PBEsol ΔSCF on r²SCAN geometries run on zinc-blende GaP (F-43m), N on P's site next to a vacancy of Ga, charge -3, atom: P with 3 Ga at 2.31 to 2.32 Å, 2.1 Å from the defect (remark: such values missed their lab check, which had only other elements; one k-point can split like atoms by about 0.3 eV) finished: P 2p XPS chemical shift relative to the defect-free host = -1.52 eV